Simulation summary

Task: estimate the r²SCAN result for Sc3MnNi6Cu6 (space group R3).
Answer: atomic volume 13.1 Å^3/atom

Task: estimate the GGA-PBEsol result for YHfP2 (space group R-3m).
Answer: atomic volume 19.4 Å^3/atom

Task: estimate the r²SCAN result for Fe5O8 (space group C2/m).
Answer: atomic volume 9.9 Å^3/atom

Q: What does r²SCAN give for Rb2NiH4 (space group I4/mmm)?
A: The atomic volume is 19.8 Å^3/atom.

Q: What does r²SCAN give for RuAs3 (space group P-1)?
A: The atomic volume is 18.3 Å^3/atom.

Task: estimate the r2SCAN+D3(BJ)-ATM result for RhPdAs (space group P4/nmm).
Answer: atomic volume 15.4 Å^3/atom

Q: What does PET-MAD-S 1.6 (machine-learned potential) give for Fr3CuAg2Sb2 (space group C2/m)?
A: The atomic volume is 38.0 Å^3/atom.

Task: estimate the GGA-PBEsol result for SrZn2F6 (space group P-31m).
Answer: atomic volume 14.2 Å^3/atom